Calculated properties

DFT-r2SCAN gives Ti4VN4(1 3 0) (space group I4/m) a WF of 2.95 eV.

DFT-r2SCAN predicts that FeCoAg2 (space group P4/mmm) (remark: the magnetic order is undecided) has a site magnetic moment (max.) of 3.05 Bohr magnetons, a saturation magnetic polarisation Js of 0.00 T, an unsigned degree of spin polarisation at EF of 0.00 % and a ferromagnetic stabilization energy relative to the lowest competing magnetic order of -1 meV per magnetic atom.

r2SCAN+rVV10 gives Pb3ZrO5 (space group P21/c) an enthalpy of formation of -2.06 eV atom⁻¹.

DFT-r2SCAN gives Ge2Si3Se5 (space group P-1) a mean atomic volume of 25.4 Å3/atom.

r2SCAN+U gives CuMgNi2O4 (space group I4/mmm) an enthalpy of formation of -1.54 eV atom⁻¹.

r2SCAN+rVV10 predicts that Mo3Te5 (space group C2/m) has a mean atomic volume of 25.7 Å3/atom.

r2SCAN+U+rVV10 gives V2WO7 (space group P21/c) a magnetic moment of 0.20 μB per atom.

r2SCAN+rVV10 predicts that Sb2B9N9(0001) (space group P321) has a γ_surf of 0.13 J/m^2.